formula; case; functional; remark; oxygen-17 quadrupolar coupling C_Q [MHz]
amorphous InGaZnO4 of low density (4.75 g/cm³); "O atom (bonded to 3 In and 1 Ga; 2.74 Å from the defect) at an O vacancy holding two H (charge +2; as one H on metal and a hydroxyl; the missing O was bonded to 2 In, 1 Ga and 1 Zn; nearest metals Ga at 1.9 Å, In at 2.2 Å, In at 2.6 Å, Zn at 2.6 Å and Zn at 3.5 Å)"; LAK on r2SCAN geometries; "such values missed their lab check; a learned potential made the glass"; 2.36